{"formula": "Sr3HgPtO6", "sg": "R-3c", "xc": "r2SCAN with spin–orbit coupling", "spin splitting ΔEVB [meV]": 0.00, "valence-band spin-splitting strength αv [eV Å]": 0.00, "conduction-band spin splitting [meV]": 0.00, "conduction band spin splitting parameter αc [eV Å]": 0.00}
{"formula": "NaMgHgF5", "sg": "C2/c", "xc": "DFT-r2SCAN", "CBM effective mass [m₀]": 0.81}